First-principles data

compound; case; method; remark; energy relative to the polar Pca21 phase [meV per formula unit]
tetragonal ZrO2:La,Ta (P42/nmc, 3.12% La and 3.12% Ta relative to all cations); cell and ions relaxed to zero stress, single Zr30LaTaO64 SQS cell; DFT-PBEsol; the same calculation in r2SCAN+rVV10 missed its lab check; 22.4
t-ZrO2:Cd (P42/nmc) with 3.12% Cd on the cation sublattice and 1.56% charge-compensating V_O on the O sublattice; cell and ions relaxed to zero stress, single Zr31CdO63 SQS cell; r²SCAN+rVV10; this method missed its lab check; 17.0
tetragonal P42/nmc phase of HfO2 with Al (6.25% of cation sites) and Si (3.12% of cation sites), charge-balanced by vacancies on 1.56% of the O sublattice; cell and ions relaxed to zero stress, single Hf29Al2SiO63 SQS cell; HSE06 on r²SCAN+rVV10 geometries; "the same calculation in r2SCAN+rVV10 missed its lab check; the tetragonal cell is distorted, and is tetragonal only on average"; -34.8
(La, Ge)-codoped HfO2 in the antipolar Pbca structure (12.5% and 6.25% cation substitution, respectively, with compensating vacancies at 3.12% of O sites); cell and ions relaxed to zero stress, single Hf26La4Ge2O62 SQS cell; DFT-PBEsol; "not checked against measurements; the polar phase is strongly distorted"; -2.4
Gd/Ta-codoped Hf0.5Zr0.5O2 in the antipolar Pbca phase, 6.25 cation% Gd and 6.25 cation% Ta; cell and ions relaxed to zero stress, single Hf14Zr14Gd2Ta2O64 SQS cell; DFT (LDA); not checked against measurements; -16.2
tetragonal (P42/nmc) ZrO2 with Lu on 12.5% of the cation sites and compensating vacancies on 3.12% of the O sites; stress-free, one quasi-random Zr28Lu4O62 cell; HSE06 on r²SCAN+rVV10 geometries; the same calculation in r2SCAN+rVV10 missed its lab check; -26.3
tetragonal HfO2:Al,Nb (P42/nmc, 6.25% Al and 6.25% Nb relative to all cations); cell and ions relaxed to zero stress, single Hf28Al2Nb2O64 SQS cell; HSE06 on r²SCAN+rVV10 geometries; "the same calculation in r2SCAN+rVV10 missed its lab check; the tetragonal cell is distorted, and is tetragonal only on average"; 15.4
O-deficient, Nd-doped monoclinic HfO2 (P21/c), 18.8% of cation sites holding Nd and 4.69% of O sites empty for charge neutrality; cell and ions relaxed to zero stress, single Hf26Nd6O61 SQS cell; DFT-r2SCAN; "not checked against measurements; the polar phase is strongly distorted"; -6.5
Ca/Mo-codoped ZrO2 in the antipolar Pbca phase, 3.12 cation% Ca and 3.12 cation% Mo; cell and ions relaxed to zero stress, single Zr30CaMoO64 SQS cell; r²SCAN+rVV10; not checked against measurements; -14.3
tetragonal (P42/nmc) Hf0.5Zr0.5O2 with Sc on 6.25% of the cation sites and compensating vacancies on 1.56% of the O sites; stress-free, one quasi-random Hf15Zr15Sc2O63 cell; r²SCAN+rVV10; this method missed its lab check; 33.4
antipolar orthorhombic (Pbca) ZrO2 with Gd on 12.5% of the cation sites and compensating vacancies on 3.12% of the O sites; stress-free, one quasi-random Zr28Gd4O62 cell; HSE06 on r²SCAN+rVV10 geometries; "not checked against measurements; a more distorted form of the stress-free polar phase is lower"; -10.4
Mn-doped antipolar orthorhombic Pbca ZrO2 with 3.12% Mn on the cation sites and 1.56% charge-compensating O vacancies on the O sites; cell and ions relaxed to zero stress, single Zr31MnO63 SQS cell; r²SCAN+rVV10; not checked against measurements; -10.9
Mo-doped monoclinic Hf0.5Zr0.5O2 (P21/c) with 12.5% of cation sites doped and charge-compensating cation vacancies on 6.25% of cation sites; cell and ions relaxed to zero stress, single Zr14Hf12Mo4O64 SQS cell; r²SCAN+rVV10; not checked against measurements; -71.7
monoclinic (P21/c) HfO2 with uncompensated vacancies on 3.12% of the O sites; stress-free, Hf32O62 cell; HSE06 on r²SCAN+rVV10 geometries; not checked against measurements; -60.4
antipolar orthorhombic (Pbca) HfO2 with Ce on 6.25% of the cation sites; stress-free, one quasi-random Hf30Ce2O64 cell; DFT (LDA); not checked against measurements; -13.9
Lu/Nb-codoped ZrO2 in the antipolar Pbca phase, 3.12 cation% Lu and 3.12 cation% Nb; cell and ions relaxed to zero stress, single Zr30LuNbO64 SQS cell; r²SCAN+rVV10; not checked against measurements; -14.1
t-ZrO2:La (P42/nmc) with 12.5% La on the cation sublattice and 3.12% charge-compensating V_O on the O sublattice; cell and ions relaxed to zero stress, single Zr28La4O62 SQS cell; DFT (LDA); "the same calculation in r2SCAN+rVV10 missed its lab check; the polar phase is strongly distorted"; -44.8
C-doped tetragonal Hf0.5Zr0.5O2 (P42/nmc) with 6.25% of the cation sites substituted; cell and ions relaxed to zero stress, single Hf15Zr15C2O64 SQS cell; DFT-r2SCAN; "the same calculation in r2SCAN+rVV10 missed its lab check; the tetragonal cell is distorted, and is tetragonal only on average"; 15.0
tetragonal (P42/nmc) Hf0.5Zr0.5O2 with Sr on 3.12% of the cation sites and compensating vacancies on 1.56% of the O sites; stress-free, one quasi-random Zr16Hf15SrO63 cell; DFT-PBEsol; "the same calculation in r2SCAN+rVV10 missed its lab check; the tetragonal cell is distorted, and is tetragonal only on average"; 30.8
antipolar orthorhombic (Pbca) HfO2 with Zr on 75% of the cation sites, with the dopants filling adjacent cation planes in turn, normal to the polar phase's b axis; stress-free, Zr24Hf8O64 cell; DFT (LDA); not checked against measurements; -14.5
non-polar orthorhombic (Pbcn) HfO2 with Nd on 6.25% of the cation sites and compensating vacancies on 1.56% of the O sites; stress-free, one quasi-random Hf30Nd2O63 cell; DFT-PBEsol; not checked against measurements; 78.2
tetragonal HfO2:Y,Nb (P42/nmc, 12.5% Y and 12.5% Nb relative to all cations); cell and ions relaxed to zero stress, single Hf24Y4Nb4O64 SQS cell; DFT-PBEsol; the same calculation in r2SCAN+rVV10 missed its lab check; 9.9
Sc-Ta co-doped m-ZrO2 (P21/c), 12.5 cat% Sc and 12.5 cat% Ta; cell and ions relaxed to zero stress, single Zr24Sc4Ta4O64 SQS cell; HSE06 on r²SCAN+rVV10 geometries; not checked against measurements; -62.7
antipolar orthorhombic (Pbca) Hf0.5Zr0.5O2 with Sc on 12.5% of the cation sites and Nb on 12.5% of the cation sites; stress-free, one quasi-random Hf12Zr12Sc4Nb4O64 cell; DFT-r2SCAN; not checked against measurements; -11.0
B-doped antipolar orthorhombic Pbca Hf0.5Zr0.5O2 with 6.25% B on the cation sites and 1.56% charge-compensating O vacancies on the O sites; cell and ions relaxed to zero stress, single Hf15Zr15B2O63 SQS cell; DFT-r2SCAN; not checked against measurements; -2.9
Dy-doped antipolar orthorhombic Pbca ZrO2 with 18.8% Dy on the cation sites and 4.69% charge-compensating O vacancies on the O sites; cell and ions relaxed to zero stress, single Zr26Dy6O61 SQS cell; r²SCAN+rVV10; "not checked against measurements; the polar phase is strongly distorted; a more distorted form of the stress-free polar phase is lower; the antipolar phase is strongly distorted; a more distorted form of the stress-free antipolar phase is lower"; -11.7
P21/c ZrO2 co-doped with 6.25% Y and 3.12% Si on the cation sublattice, charge-compensated by vacancies on 1.56% of O sites; cell and ions relaxed to zero stress, single Zr29Y2SiO63 SQS cell; HSE06 on r²SCAN+rVV10 geometries; not checked against measurements; -53.5
O-deficient, Yb-doped monoclinic HfO2 (P21/c), 12.5% of cation sites holding Yb and 3.12% of O sites empty for charge neutrality; cell and ions relaxed to zero stress, single Hf28Yb4O62 SQS cell; DFT-PBEsol; not checked against measurements; -39.4
antipolar orthorhombic (Pbca) ZrO2 with La on 12.5% of the cation sites and Ta on 12.5% of the cation sites; stress-free, one quasi-random Zr24La4Ta4O64 cell; HSE06 on r²SCAN+rVV10 geometries; "not checked against measurements; the polar phase is strongly distorted"; 19.0
tetragonal HfO2:Gd,Ta (P42/nmc, 6.25% Gd and 6.25% Ta relative to all cations); cell and ions relaxed to zero stress, single Hf28Gd2Ta2O64 SQS cell; DFT (LDA); "the same calculation in r2SCAN+rVV10 missed its lab check; the tetragonal cell is distorted, and is tetragonal only on average"; 39.3
tetragonal (P42/nmc) HfO2 with La on 6.25% of the cation sites, Ce on 3.12% of the cation sites and compensating vacancies on 1.56% of the O sites; stress-free, one quasi-random Hf29La2CeO63 cell; DFT-PBEsol; "the same calculation in r2SCAN+rVV10 missed its lab check; the tetragonal cell is distorted, and is tetragonal only on average"; 4.8
monoclinic (P21/c) HfO2 with Gd on 6.25% of the cation sites and compensating vacancies on 1.56% of the O sites; stress-free, one quasi-random Hf30Gd2O63 cell; DFT-PBEsol; not checked against measurements; -47.7